Computed values

BiAgLi2Cl6 in R3, No. 146, neutral native Li interstitial (Li_i), 30-atom cell, from the pure elements
functional: r²SCAN+D3(BJ)
remark: doubtful: it includes the strain energy of another functional's geometry
formation energy: -1.2 eV

MoNbSi in P-62m, No. 189, Mn atom occupying a Mo lattice site (Mn_Mo), 16.7% Mn
functional: rMGGAC
density of states within about 0.4 eV of the Fermi level: 0.379 states/eV per atom